Computed values

Within PBEsol+D3(BJ), trigonal In$_3$GaAs$_4$(11$\bar{2}$0) surface (#156) (10.5 Å film) is found to have an EA of 4.21 eV.
The (100) surface of MgHg4SeTe4 (Imm2) (6.8 Å film) was studied in DFT (r2SCAN), where its EA equals 4.05 eV.
The (100) surface of PbSnO3 (C2/m) (12.6 Å film) was studied in DFT-PBEsol, where its EA equals 4.40 eV.
Within sX-LDA, a (110) slab of monoclinic calcium pyroniobate (Ca$_2$Nb$_2$O$_7$) (#12) (5.5 Å film) is found to have an EA of 2.98 eV.
monoclinic TlCu$_3$S$_2$(110) surface (#12) (10.9 Å film) was studied in hybrid DFT (HSE06), where its EA equals 3.63 eV.
The (101) surface of SnGeSe4 (P-42c) (5.0 Å film) was studied in DFT-PBEsol, where its EA equals 4.39 eV.
Within DFT-PBEsol, tetragonal Ag$_3$Te(100) surface (#139) (4.3 Å film) is found to have an EA of 4.04 eV.
tetragonal Cs$_2$PbCl$_2$Br$_2$(001) surface (#139) (8.9 Å film) was studied in DFT-PBEsol, where its EA equals 2.63 eV.
The (100) surface of SrCaTe4 (P4/nbm) (6.8 Å film) was studied in DFT-PBEsol, where its EA equals 4.02 eV.
tetragonal CaCuAs(110) surface (#109) (7.2 Å film) was studied in HSEsol+SOC (remark: doubtful: this k-mesh is coarse for a metal), where its EA equals 3.45 eV.
Within hybrid DFT (HSE06), triclinic BaSr$_2$CrF$_8$(110) surface (#2) (10.6 Å film) is found to have an EA of 1.41 eV.
Within TASK, a (010) slab of monoclinic silicon (Si) (#11) (11.5 Å film, hydrogen-capped) is found to have an EA of 2.96 eV.
Within hybrid DFT (HSE06), Bi replacing S (Bi$_{\mathrm{S}}$) in a sheet of SnSSe (1 in 12) (remark: doubtful) is found to have an EA of 5.39 eV.
Within DFT-PBEsol, tetragonal CaAg$_2$SnS$_4$(100) surface (#121) (15.3 Å film) is found to have an EA of 4.37 eV.
Within hybrid DFT (HSE06), the (001) surface of LuAlO3 (Pnma) (10.2 Å film) is found to have an EA of 2.24 eV.
hexagonal NaBC(11$\bar{2}$0) surface (#194) (7.0 Å film) was studied in DFT-PBEsol, where its EA equals 1.98 eV.
Within DFT (r2SCAN), a thin (11$\bar{2}$0)-oriented layer of HgZn$_2$S$_3$ (about 8 Å thick (on the ordered crystal's own axes)) is found to have an EA of 4.14 eV.
Within DFT (r2SCAN), a sheet of AgAuCl4 is found to have an EA of 5.89 eV.
A two-dimensional crystal of monoclinic SnGeSSe$_3$ (#8) (2 layers) was studied in HSE06+D3(BJ) (remark: doubtful), where its EA equals 5.29 eV.
A two-dimensional crystal of monoclinic NpSeO$_5$ (#11) (2 layers) was studied in HSE06+D3(BJ) (remark: doubtful: the result may owe much to the strain of another method's geometry), where its EA equals 4.63 eV.
A two-dimensional crystal of monoclinic InGeS$_3$ (#12) (2 layers) was studied in PBEsol+D3(BJ), where its EA equals 4.69 eV.
Within hybrid DFT (HSE06), monoclinic Pb$_3$SnS$_4$(010) surface (#11) (10.3 Å film) is found to have an EA of 3.43 eV.
rhombohedral Ga$_3$Al$_2$P$_3$Sb$_2$(11$\bar{2}$0) surface (#160) (8.1 Å film) was studied in DFT-PBEsol, where its EA equals 4.21 eV.
monoclinic MgCdS$_2$(010) surface (#8) (6.1 Å film) was studied in DFT (LDA), where its EA equals 3.62 eV.
Within hybrid DFT (HSE06), trigonal Cd$_3$STe$_2$(11$\bar{2}$0) surface (#156) (4.4 Å film) is found to have an EA of 3.23 eV.
Within r2SCAN+SOC, a (0001) slab of rhombohedral lutetium oxide (Lu$_2$O$_3$) (#167) (9.8 Å film) is found to have an EA of 1.04 eV. In experiments on Lu2O3 (Ia-3), the electron affinity is 2 eV.
hexagonal CsScS$_2$(11$\bar{2}$0) surface (#194) (3.8 Å film) was studied in hybrid DFT (HSE06), where its EA equals 1.67 eV.
Within r2SCAN+rVV10, orthorhombic SiSn(100) surface (#53) (4.2 Å film, hydrogen-capped) is found to have an EA of 3.22 eV.
Within DFT (LDA), trigonal CsNa$_5$Bi$_2$(11$\bar{2}$0) surface (#156) (10.9 Å film) is found to have an EA of 2.61 eV.
A sheet of Zr4S7Se was studied in hybrid DFT (HSE06), where its EA equals 5.09 eV.
rhombohedral LuTlPo$_2$(11$\bar{2}$0) surface (#166) (13.2 Å film) was studied in DFT-PBEsol, where its EA equals 3.45 eV.
Within hybrid DFT (HSE06), monoclinic BaCuCrTe$_3$(010) surface (#11) (6.3 Å film) (remark: doubtful: the k-points may have missed a band edge, or a crossing of bands) is found to have an EA of 3.81 eV.